Calculated properties

[r²SCAN+rVV10] BiO3Sr (100) surface (P21/c): VBM depth below vacuum = 3.99 eV
[r²SCAN+rVV10] BaBi2O4 (100) surface (C2/m): VBM depth below vacuum = 4.91 eV
[r²SCAN+rVV10] InSTe (001) surface (P21): VBM depth below vacuum = 5.14 eV
[r2SCAN meta-GGA] As2Ca2Cd (130) surface (Cmc21): VBM depth below vacuum = 3.68 eV
[r2SCAN meta-GGA] Mg3Se2Te (131) surface (C2/c): VBM depth below vacuum = 5.40 eV
[r²SCAN+rVV10] Cl2S3Tl8 (100) surface (C2/m): VBM depth below vacuum = 5.30 eV
[r2SCAN meta-GGA] Al2AsSb (112) surface (P-4m2): VBM depth below vacuum = 5.26 eV
[r2SCAN meta-GGA] high-temperature clinoenstatite (magnesium metasilicate), (110)-oriented surface: VBM depth below vacuum = 7.28 eV
[r²SCAN+rVV10] MgSTeZn (11-20) surface (R3m): VBM depth below vacuum = 5.60 eV
[r2SCAN meta-GGA] Na3O4Pa (100) surface (I4/mmm): VBM depth below vacuum = 3.84 eV
[r²SCAN+rVV10] CdZn3S4 (I-42m), (102) surface: VBM depth below vacuum = 6.30 eV
[r²SCAN+U] As2MnO6 (10-12) surface (P-31m): VBM depth below vacuum = 6.33 eV